We ran PBEsol ΔSCF on HSE06 geometries on an Al atom (bonded to 5 O at 1.79 to 1.90 Å; 2.3 Å from the defect's centre; 0.8 Å into the amorphous Al2O3 from the interface) at an O vacancy (charge -1; spin moment 1 μB; at the interface) in a stack of interface model of orthorhombic Hf₀.₅Zr₀.₅O₂(100) on a-Al₂O₃ (remark: atoms' shifts narrowly missed their lab check; one small model of the interface; the alloy is an ordered stand-in; the frozen core made Al's shifts 12% off in test molecules) and found that its Al 2p core-level shift in the initial-state approximation, with respect to the same atom in the absence of the defect is -0.08 eV and its ΔEB^final(Al 2p), screening term only, vs. the same atom without the defect is -0.16 eV.